Relaxed structures from a DFT study of CHCCHCCO adsorbed on Rh(100)

They can include metastable forms and reference structures, such as a clean host or a free molecule. Learned potentials proposed many of the starting structures, and made any amorphous part.

A slab (C5H2ORh80), relaxed in rev-vdW-DF2 with the first 48 atoms held:
88
Lattice="10.7803 0 0 0 10.7803 0 0 0 25" pbc="T T F"
Rh 0 0 6
Rh 2.695 0 6
Rh 5.39 0 6
Rh 8.085 0 6
Rh 0 2.695 6
Rh 2.695 2.695 6
Rh 5.39 2.695 6
Rh 8.085 2.695 6
Rh 0 5.39 6
Rh 2.695 5.39 6
Rh 5.39 5.39 6
Rh 8.085 5.39 6
Rh 0 8.085 6
Rh 2.695 8.085 6
Rh 5.39 8.085 6
Rh 8.085 8.085 6
Rh 1.347 1.347 7.906
Rh 4.043 1.347 7.906
Rh 6.738 1.347 7.906
Rh 9.433 1.347 7.906
Rh 1.347 4.043 7.906
Rh 4.043 4.043 7.906
Rh 6.738 4.043 7.906
Rh 9.433 4.043 7.906
Rh 1.347 6.738 7.906
Rh 4.043 6.738 7.906
Rh 6.738 6.738 7.906
Rh 9.433 6.738 7.906
Rh 1.347 9.433 7.906
Rh 4.043 9.433 7.906
Rh 6.738 9.433 7.906
Rh 9.433 9.433 7.906
Rh 0 0 9.811
Rh 2.695 0 9.811
Rh 5.39 0 9.811
Rh 8.085 0 9.811
Rh 0 2.695 9.811
Rh 2.695 2.695 9.811
Rh 5.39 2.695 9.811
Rh 8.085 2.695 9.811
Rh 0 5.39 9.811
Rh 2.695 5.39 9.811
Rh 5.39 5.39 9.811
Rh 8.085 5.39 9.811
Rh 0 8.085 9.811
Rh 2.695 8.085 9.811
Rh 5.39 8.085 9.811
Rh 8.085 8.085 9.811
Rh 1.333 1.336 11.747
Rh 4.037 1.343 11.731
Rh 6.738 1.345 11.728
Rh 1.352 4.026 11.723
Rh 4.043 4.048 11.731
Rh 6.737 4.047 11.726
Rh 9.433 4.046 11.744
Rh 1.366 6.716 11.703
Rh 4.053 6.734 11.735
Rh 6.749 6.75 11.745
Rh 9.434 6.735 11.723
Rh 1.349 9.447 11.721
Rh 4.037 9.438 11.734
Rh 6.731 9.434 11.719
Rh 9.432 9.442 11.734
Rh 9.432 1.353 11.753
Rh 5.381 0.009 13.55
Rh 5.387 2.702 13.548
Rh 0.1 8.032 13.543
Rh 2.708 8.081 13.54
Rh 5.371 8.093 13.548
Rh 2.671 0 13.561
Rh 0.015 2.683 13.56
Rh 2.692 2.693 13.551
Rh 8.068 2.741 13.554
Rh 2.685 5.38 13.551
Rh 5.407 5.386 13.554
Rh 10.767 5.376 13.639
Rh 8.001 8.134 13.646
Rh 8.033 0.09 13.703
Rh 8.115 5.425 13.654
Rh 10.76 10.701 13.697
C 9.553 7.562 14.954
C 9.471 6.148 15.066
C 9.405 10.05 15.123
C 8.763 0.455 15.57
C 8.981 8.723 15.556
H 9.446 5.633 16.04
O 8.594 1.283 16.414
H 8.316 8.648 16.427

A slab (C5H2ORh80), relaxed in rev-vdW-DF2 with the first 48 atoms held:
88
Lattice="10.7803 0 0 0 10.7803 0 0 0 25" pbc="T T F"
Rh 0 0 6
Rh 2.695 0 6
Rh 5.39 0 6
Rh 8.085 0 6
Rh 0 2.695 6
Rh 2.695 2.695 6
Rh 5.39 2.695 6
Rh 8.085 2.695 6
Rh 0 5.39 6
Rh 2.695 5.39 6
Rh 5.39 5.39 6
Rh 8.085 5.39 6
Rh 0 8.085 6
Rh 2.695 8.085 6
Rh 5.39 8.085 6
Rh 8.085 8.085 6
Rh 1.347 1.347 7.906
Rh 4.043 1.347 7.906
Rh 6.738 1.347 7.906
Rh 9.433 1.347 7.906
Rh 1.347 4.043 7.906
Rh 4.043 4.043 7.906
Rh 6.738 4.043 7.906
Rh 9.433 4.043 7.906
Rh 1.347 6.738 7.906
Rh 4.043 6.738 7.906
Rh 6.738 6.738 7.906
Rh 9.433 6.738 7.906
Rh 1.347 9.433 7.906
Rh 4.043 9.433 7.906
Rh 6.738 9.433 7.906
Rh 9.433 9.433 7.906
Rh 0 0 9.811
Rh 2.695 0 9.811
Rh 5.39 0 9.811
Rh 8.085 0 9.811
Rh 0 2.695 9.811
Rh 2.695 2.695 9.811
Rh 5.39 2.695 9.811
Rh 8.085 2.695 9.811
Rh 0 5.39 9.811
Rh 2.695 5.39 9.811
Rh 5.39 5.39 9.811
Rh 8.085 5.39 9.811
Rh 0 8.085 9.811
Rh 2.695 8.085 9.811
Rh 5.39 8.085 9.811
Rh 8.085 8.085 9.811
Rh 1.345 1.353 11.735
Rh 4.041 1.356 11.722
Rh 6.745 1.356 11.733
Rh 9.443 1.355 11.711
Rh 1.34 4.038 11.732
Rh 4.039 4.046 11.727
Rh 9.415 4.026 11.749
Rh 1.345 6.743 11.732
Rh 4.039 6.74 11.726
Rh 6.737 6.741 11.748
Rh 9.434 6.722 11.727
Rh 1.354 9.428 11.734
Rh 4.046 9.436 11.736
Rh 6.737 9.431 11.725
Rh 9.446 9.418 11.708
Rh 6.732 4.047 11.752
Rh 2.67 0.003 13.546
Rh 2.696 5.394 13.549
Rh 0.006 10.778 13.541
Rh 5.287 0.02 13.629
Rh 2.698 2.704 13.551
Rh 5.368 2.694 13.642
Rh 10.764 2.691 13.559
Rh 5.372 5.401 13.551
Rh 8.095 5.4 13.562
Rh 10.778 5.39 13.552
Rh 2.708 8.078 13.555
Rh 8.068 8.094 13.642
Rh 10.766 8.078 13.551
Rh 8.173 10.752 13.555
Rh 5.42 8.103 13.655
Rh 8.095 2.698 13.765
C 6.823 10.289 14.956
C 6.622 2.003 15.096
C 6.766 8.87 15.063
C 6.214 0.66 15.535
C 7.375 3.034 15.668
H 6.761 8.356 16.039
H 5.56 0.592 16.415
O 7.668 3.747 16.579

A slab (C5H2ORh80), relaxed in rev-vdW-DF2 with the first 48 atoms held:
88
Lattice="10.7803 0 0 0 10.7803 0 0 0 25" pbc="T T F"
Rh 0 0 6
Rh 2.695 0 6
Rh 5.39 0 6
Rh 8.085 0 6
Rh 0 2.695 6
Rh 2.695 2.695 6
Rh 5.39 2.695 6
Rh 8.085 2.695 6
Rh 0 5.39 6
Rh 2.695 5.39 6
Rh 5.39 5.39 6
Rh 8.085 5.39 6
Rh 0 8.085 6
Rh 2.695 8.085 6
Rh 5.39 8.085 6
Rh 8.085 8.085 6
Rh 1.347 1.347 7.906
Rh 4.043 1.347 7.906
Rh 6.738 1.347 7.906
Rh 9.433 1.347 7.906
Rh 1.347 4.043 7.906
Rh 4.043 4.043 7.906
Rh 6.738 4.043 7.906
Rh 9.433 4.043 7.906
Rh 1.347 6.738 7.906
Rh 4.043 6.738 7.906
Rh 6.738 6.738 7.906
Rh 9.433 6.738 7.906
Rh 1.347 9.433 7.906
Rh 4.043 9.433 7.906
Rh 6.738 9.433 7.906
Rh 9.433 9.433 7.906
Rh 0 0 9.811
Rh 2.695 0 9.811
Rh 5.39 0 9.811
Rh 8.085 0 9.811
Rh 0 2.695 9.811
Rh 2.695 2.695 9.811
Rh 5.39 2.695 9.811
Rh 8.085 2.695 9.811
Rh 0 5.39 9.811
Rh 2.695 5.39 9.811
Rh 5.39 5.39 9.811
Rh 8.085 5.39 9.811
Rh 0 8.085 9.811
Rh 2.695 8.085 9.811
Rh 5.39 8.085 9.811
Rh 8.085 8.085 9.811
Rh 6.752 1.348 11.722
Rh 9.421 1.332 11.747
Rh 1.33 1.352 11.723
Rh 4.021 1.366 11.703
Rh 1.353 4.043 11.731
Rh 6.743 4.036 11.734
Rh 9.428 4.037 11.731
Rh 4.039 4.053 11.735
Rh 1.352 6.737 11.726
Rh 4.055 6.749 11.745
Rh 6.739 6.73 11.719
Rh 9.43 6.737 11.728
Rh 1.351 9.433 11.744
Rh 4.039 9.434 11.723
Rh 6.747 9.431 11.734
Rh 9.438 9.431 11.753
Rh 5.337 0.1 13.543
Rh 5.386 2.707 13.54
Rh 0.007 5.387 13.548
Rh 5.398 5.371 13.548
Rh 8.094 5.38 13.55
Rh 10.767 0.015 13.56
Rh 2.685 2.685 13.551
Rh 8.085 2.67 13.561
Rh 10.778 2.692 13.551
Rh 2.691 5.406 13.554
Rh 5.438 8.001 13.645
Rh 0.045 8.068 13.554
Rh 2.68 10.767 13.639
Rh 8.175 8.03 13.702
Rh 2.729 8.115 13.654
Rh 8.006 10.757 13.698
C 4.866 9.553 14.954
C 7.354 9.4 15.124
C 3.452 9.471 15.066
C 8.533 8.746 15.574
C 6.025 8.979 15.556
H 2.938 9.445 16.041
H 5.947 8.314 16.427
O 9.35 8.564 16.426

A slab (C5H2ORh80), relaxed in rev-vdW-DF2 with the first 48 atoms held:
88
Lattice="10.7803 0 0 0 10.7803 0 0 0 25" pbc="T T F"
Rh 0 0 6
Rh 2.695 0 6
Rh 5.39 0 6
Rh 8.085 0 6
Rh 0 2.695 6
Rh 2.695 2.695 6
Rh 5.39 2.695 6
Rh 8.085 2.695 6
Rh 0 5.39 6
Rh 2.695 5.39 6
Rh 5.39 5.39 6
Rh 8.085 5.39 6
Rh 0 8.085 6
Rh 2.695 8.085 6
Rh 5.39 8.085 6
Rh 8.085 8.085 6
Rh 1.347 1.347 7.906
Rh 4.043 1.347 7.906
Rh 6.738 1.347 7.906
Rh 9.433 1.347 7.906
Rh 1.347 4.043 7.906
Rh 4.043 4.043 7.906
Rh 6.738 4.043 7.906
Rh 9.433 4.043 7.906
Rh 1.347 6.738 7.906
Rh 4.043 6.738 7.906
Rh 6.738 6.738 7.906
Rh 9.433 6.738 7.906
Rh 1.347 9.433 7.906
Rh 4.043 9.433 7.906
Rh 6.738 9.433 7.906
Rh 9.433 9.433 7.906
Rh 0 0 9.811
Rh 2.695 0 9.811
Rh 5.39 0 9.811
Rh 8.085 0 9.811
Rh 0 2.695 9.811
Rh 2.695 2.695 9.811
Rh 5.39 2.695 9.811
Rh 8.085 2.695 9.811
Rh 0 5.39 9.811
Rh 2.695 5.39 9.811
Rh 5.39 5.39 9.811
Rh 8.085 5.39 9.811
Rh 0 8.085 9.811
Rh 2.695 8.085 9.811
Rh 5.39 8.085 9.811
Rh 8.085 8.085 9.811
Rh 1.339 1.347 11.737
Rh 6.727 1.343 11.736
Rh 9.436 1.348 11.726
Rh 4.03 1.35 11.739
Rh 4.05 4.043 11.723
Rh 6.733 4.038 11.731
Rh 9.424 4.03 11.744
Rh 1.349 4.051 11.717
Rh 1.347 6.738 11.729
Rh 4.049 6.745 11.733
Rh 6.731 6.741 11.737
Rh 9.433 6.728 11.731
Rh 1.37 9.426 11.72
Rh 4.059 9.448 11.741
Rh 6.725 9.432 11.722
Rh 9.451 9.421 11.709
Rh 2.653 2.715 13.538
Rh 2.689 5.392 13.548
Rh 8.084 5.406 13.549
Rh 0.007 8.086 13.548
Rh 8.092 8.078 13.54
Rh 0.012 0.004 13.604
Rh 10.765 2.669 13.625
Rh 0.005 5.383 13.552
Rh 5.382 5.395 13.551
Rh 2.695 8.086 13.552
Rh 5.394 8.114 13.559
Rh 8.136 10.687 13.554
Rh 2.688 10.768 13.552
Rh 5.307 2.741 13.685
Rh 8.066 2.774 13.656
Rh 5.42 0.021 13.762
C 8.613 1.234 14.959
C 6.179 1.394 15.121
C 4.824 1.411 15.216
C 10.048 1.376 15.203
C 7.469 1.821 15.587
H 4.071 1.406 16.003
O 10.694 1.413 16.242
H 7.539 2.473 16.467
